According to HSE06 on r2SCAN geometries, an In atom (bonded to 4 O; to 5 O without the defect; 2.58 Å from the defect) at an O vacancy (charge +2; the missing O was bonded to 1 In, 1 Ga and 1 Zn; nearest metals In at 2.6 Å, Zn at 2.9 Å and Zn at 3.4 Å) in amorphous InGaZnO4 of low density (5.24 g/cm³) (remark: such values missed their lab check, which had only other elements; a learned potential made the glass; includes a lasting rearrangement of the glass) has a ¹¹⁵In quadrupolar coupling constant C_Q of 408 MHz.